When RbLi2SbCl6 (space group R-3) is calculated with WC, the theoretical band gap is 3.22 eV.

We ran WC on SiC (space group Pnnm) and found that its theoretical band gap is 0.83 eV. When SiC (3C) is measured, the band gap is 2.3 eV (indirect; same value listed for 0 K and room temperature).